Simulation summary

HSE06 hybrid DFT run on Sc4AsTe3 [I4/mmm], I substituting for Te (site 1 of 2), 1 in 12 finished: substitution energy = 1.5 eV
HSE06+D3(BJ) run on monoclinic Sb2SSeI2 [Pm], 2D sheet, layer count 2 finished: calculated smallest direct gap = 1.992 eV, hole mass (harmonic mean over directions) = 1.053 m_e
r2SCAN meta-GGA run on Mn4Ga4AlIn3 [Imm2] (remark: not the ground state; doubtful) finished: transverse speed of sound in a polycrystal = 2.460 km/s, elastic Debye temperature = 305.6 K
DFT (PBEsol) run on orthorhombic intermetallic AgCu5 [Amm2] finished: density of states within about 0.2 eV of the Fermi level = 0.314 states/eV per atom